Calculated properties

ZnBeSe2 (No. 122) / LDA / ω_max(Γ) of the simulation cell 536.9 cm⁻¹
CsTlI2 (No. 160) / PBEsol / ω_max(Γ) of the simulation cell 69.86 cm⁻¹
H2InI3Br2 (No. 1) / r2SCAN+D3(BJ) / ω_max(Γ) of the simulation cell 2086 cm⁻¹ / formation energy referenced to the P1 phases of H2InI5 and H2InBr5 7.996 meV/atom
CsBiS2 (R3m) / r2SCAN / ω_max(Γ) of the simulation cell 252.1 cm⁻¹
RbNaTiO3 (Cmcm) / r2SCAN / ω_max(Γ) of the simulation cell 814.4 cm⁻¹
FeF4 (No. 65), uniaxially strained by +1.5% along [100], zero transverse strain / rVV10 (remark: not the ground state) / ω_max(Γ) of the simulation cell 748.1 cm⁻¹ / largest local magnetic moment (spin contribution) 3.013 Bohr magnetons / E_strained − E_unstrained 0.234 meV/atom / uniaxial stress (tension positive) 0.242 GPa
In2AlGaB2P6 (P1) / HSE06 / ω_max(Γ) of the simulation cell 711.2 cm⁻¹ / formation energy referenced to the Cm phases of InGaBP3 and InAlBP3 0.018 meV/atom
ZnCdAl2Ga2O8 (No. 12) / PBEsol / ω_max(Γ) of the simulation cell 703.2 cm⁻¹ / formation energy referenced to the C2/m phases of ZnCdGa4O8 and ZnCdAl4O8 19.37 meV/atom
GaS2 (No. 1) / PBEsol / ω_max(Γ) of the simulation cell 458.1 cm⁻¹
Ga4BiSb3 (No. 215) / HSE06 / ω_max(Γ) of the simulation cell 218.5 cm⁻¹ / formation energy referenced to the F-43m phases of GaSb and GaBi 5.627 meV/atom
Ba5Sb2P2 (No. 9) / PBEsol / ω_max(Γ) of the simulation cell 270.3 cm⁻¹ / formation energy referenced to the Cmce phases of Ba5P4 and Ba5Sb4 30.11 meV/atom / directionally averaged hole effective mass (harmonic mean) 0.524 mₑ
galena (PbS) (No. 225) / r2SCAN+rVV10 / ω_max(Γ) of the simulation cell 240.2 cm⁻¹
CaAuP (No. 63) / r2SCAN / ω_max(Γ) of the simulation cell 326.3 cm⁻¹
InGaSbAs (No. 9) / BEEF-vdW / ω_max(Γ) of the simulation cell 223.9 cm⁻¹
LiNbSe3 (No. 161) / r2SCAN / ω_max(Γ) of the simulation cell 310.0 cm⁻¹
Mg4BrClI6 (Cm) / HSE06+D3 / ω_max(Γ) of the simulation cell 280.2 cm⁻¹ / formation energy referenced to the Pm phases of Mg2BrI3 and Mg2ClI3 0.009 meV/atom
Sr3CaPb2Sn2O12 (No. 1) / HSE06 / ω_max(Γ) of the simulation cell 693.5 cm⁻¹ / formation energy referenced to the P21/c phases of Sr2PbSnO6 and Ca2PbSnO6 6.019 meV/atom
MgCd3S4 (No. 121) / PBEsol / ω_max(Γ) of the simulation cell 338.6 cm⁻¹
FeNi3 (No. 123) / MACE-MPA-0 (machine-learned potential) (remark: not the ground state) / ω_max(Γ) of the simulation cell 267.6 cm⁻¹
HfScTa2Ga2 (No. 74) / PET-OMat-S (machine-learned potential) / ω_max(Γ) of the simulation cell 229.6 cm⁻¹ / formation energy referenced to the P4/nmm phases of ScTaGa and HfTaGa 2.358 meV/atom
STe2 (No. 69) / vdW-DF3-opt2 / ω_max(Γ) of the simulation cell 211.0 cm⁻¹
MnZn3Te4 (No. 111), ε_biax = +0.8% in the (110) plane / PBEsol / ω_max(Γ) of the simulation cell 209.3 cm⁻¹ / largest local magnetic moment (spin contribution) 4.215 Bohr magnetons / E_strained − E_unstrained 0.942 meV/atom / average of the two in-plane principal stresses (tension taken as positive) 0.665 GPa
SiGeO4 (No. 9) / rigid-ion Morse (force field) (remark: doubtful) / ω_max(Γ) of the simulation cell 1111 cm⁻¹
Cd2ICl5 (No. 5) / PBEsol / ω_max(Γ) of the simulation cell 274.9 cm⁻¹ / formation energy referenced to the C2 phases of CdI3 and CdCl3 -90.19 meV/atom
Ti6ReMoNi4 (No. 139) / SevenNet-l3i5 (machine-learned potential) / ω_max(Γ) of the simulation cell 246.6 cm⁻¹
CsRbKNaS2 (No. 25) / PBEsol / ω_max(Γ) of the simulation cell 210.1 cm⁻¹ / formation energy referenced to the P4mm phases of CsRbNa2S2 and CsRbK2S2 25.53 meV/atom
Ba2CoO3 (No. 71) / PET-OMat-S (machine-learned potential) / ω_max(Γ) of the simulation cell 429.0 cm⁻¹
ZnAsP (No. 5) / r2SCAN / ω_max(Γ) of the simulation cell 385.6 cm⁻¹
Sn3Si (No. 115) / PBEsol / ω_max(Γ) of the simulation cell 314.0 cm⁻¹ / mixing energy relative to Si and Sn in the Fd-3m structure 103.0 meV/atom
Cs2RbAuC4N4 (No. 9) / HSE06 / ω_max(Γ) of the simulation cell 2188 cm⁻¹ / formation energy referenced to the R3c phases of Cs3AuC4N4 and Rb3AuC4N4 1.760 meV/atom
BaSrLaNbO6 (No. 8) / HISS / ω_max(Γ) of the simulation cell 800.0 cm⁻¹
Na2HgBr2Cl2 (Cmmm) / BEEF-vdW / ω_max(Γ) of the simulation cell 166.9 cm⁻¹